First-principles data

DFT-r2SCAN gives the (001) surface plane of ordered LaGe$_{0.5}$Si$_{0.5}$ (P2$_{1}$/m) a N$_{2}$ adsorption energy ΔE$_{ads}$ in the molecular state from r2SCAN of -1.04 eV.

r2SCAN+rVV10 predicts that the (100) surface plane of orthorhombic AsCa$_{3}$N has a surface energy σ of 1.01 J/m2.